- Ni2(SeO3)(SeO4) [Cm]: r²SCAN+U+rVV10 upper bound on the polarization switching barrier 113 meV atom⁻¹, upper bound on the polar well depth 113 meV atom⁻¹, E$_{nonpolar}$ − E$_{polar}$ 113 meV atom⁻¹
- hexagonal Y$_{3}$CuGeS$_{7}$ [P6$_{3}$]: r2SCAN upper bound on the polarization switching barrier 320 meV atom⁻¹, upper bound on the polar well depth 249 meV atom⁻¹, upper limit on the intrinsic ferroelectric switching field E$_{sw}$ 288 MV/cm, E$_{nonpolar}$ − E$_{polar}$ 249 meV atom⁻¹